Computed values

We ran r²SCAN+U+rVV10 on NiCrCl6 (space group P-31m) and found that its density of states at the Fermi energy is 0.55 per eV per atom.
When FeCo6Ni5 (space group Immm) is calculated with r2SCAN, the density of states at the Fermi energy is 0.85 per eV per atom.
We ran r²SCAN+rVV10 on CrSb2Se4 (space group C2/m) and found that its density of states at the Fermi energy is 0.19 per eV per atom.
We ran r2SCAN on Ba3CaNi (space group Pm-3m) and found that its density of states at the Fermi energy is 0.68 per eV per atom.
We ran r2SCAN on Ca2Ir5Si4 (space group Fmmm) and found that its density of states at the Fermi energy is 0.40 per eV per atom.
When La2Pd4AuAs3 (space group P-4m2) is calculated with r2SCAN, the density of states at the Fermi energy is 0.46 per eV per atom.
We ran r2SCAN on Ti3Mn3GeSi2 (space group P-62m) and found that its density of states at the Fermi energy is 0.41 per eV per atom.
We ran r2SCAN on epsilon-AuSn2 and found that its density of states at the Fermi energy is 0.32 per eV per atom.
We ran r2SCAN on TiTa4Ir5 (space group P4/mmm) and found that its density of states at the Fermi energy is 0.68 per eV per atom.
We ran r²SCAN+rVV10 on BaAg2VSe3S (space group P1) and found that its density of states at the Fermi energy is 0.11 per eV per atom.
When SrPd6Ga4 (space group P-6m2) is calculated with r2SCAN, the density of states at the Fermi energy is 0.38 per eV per atom.
We ran r2SCAN on Cu3AmS3 (space group P-31m) and found that its density of states at the Fermi energy is 0.51 per eV per atom.